Calculated properties

With harmonic transition-state theory on rev-vdW-DF2, we obtain for the reaction Al(C2H5)3F* + TiF3* → Al(C2H5)2F* + Ti(C2H5)F3* on Al-terminated Al3Ti(110) (remark: this method missed its lab check on barriers; no saddle was found on the path) a log10 of the forward rate constant in s⁻¹ at 200 °C, per site at unit coverages of 11.2, a log10 of the forward rate constant in s⁻¹ at 300 °C, per site at unit coverages of 11.4, a log10 of the forward rate constant in s⁻¹ at 400 °C, per site at unit coverages of 11.7 and a log10 of the reverse rate coefficient in s⁻¹ per surface site at 300 °C, for unit coverages of the reacting species of 5.4.
Calculations on F_i in LiNbO3-type lithium metatantalate with r2SCAN (remark: the guest may have taken a host atom's site) yield a Q_Bader(F), q = +3 of -0.81 e, a Q_Bader(F), q = +2 of -0.82 e and a Q_Bader(F), q = +1 of -0.81 e.